DFT results

Q: What does r2SCAN meta-GGA give for rock-salt HgS (Fm-3m)?
A: The net spin moment is 0.00 μB/atom.

Task: estimate the r2SCAN meta-GGA result for the (100) surface of Zn3SiAs2Se2 (P-4m2) (remark: may be polar).
Answer: surface energy 0.60 J/m2

Task: estimate the r²SCAN+rVV10 result for BaPtP2O7 (C2/c).
Answer: K0 37 GPa

Task: estimate the r2SCAN meta-GGA result for Cu2AuGa8 (P4/mmm).
Answer: transport spin polarisation Pt (negative for minority spin) 0.00 %, lowest intraband plasma frequency over all polarization directions 6.80 eV, plasma frequency maximized over polarization directions 7.09 eV, resistivity–MFP product 11.0 10⁻¹⁶ Ω m², ρ × λ (best axis) 10.6 10⁻¹⁶ Ω m² and highest ρλ among the transport axes 11.8 10⁻¹⁶ Ω m²